DFT results

PET-OMat-S (machine-learned potential) gives WTiO$_{5}$ in Cm, no. 8 a minimum optical phonon frequency ω$_{min}$ at the Γ point (imaginary modes negative) of 81.72 cm⁻¹.
GGA-PBEsol predicts that Li$_{2}$HCl in R$\bar{3}$m, no. 166 ((0001)-plane biaxial strain: +3%) has an out-of-plane strain normal to (0001) of -1.215 %.